Computed values

According to r2SCAN ΔSCF on r2SCAN+rVV10 geometries, a surface Co atom (bonded to 9 Co, and to S of the adsorbate; 0.1 Å above the adsorbate-free surface's top heavy atom; one of 2 alike) beside the adsorbed product of the step EtSH → SEt* + H* (EtSH dissociates at a bond to H) on uncovered (0001) face of cobalt (coverage = 1.19/nm2) (remark: its lab check passed, but had no case like this; the product may have lower forms; about the mean of a spin-split line) has a binding energy offset of the cobalt 2p3/2 photoemission peak from the substrate's own peak of -0.11 eV, an initial-state term of ΔE_B(Co 2p3/2) relative to the substrate line of -0.17 eV and a Co 2p3/2 core-level shift from the substrate line (final-state part only) of 0.06 eV.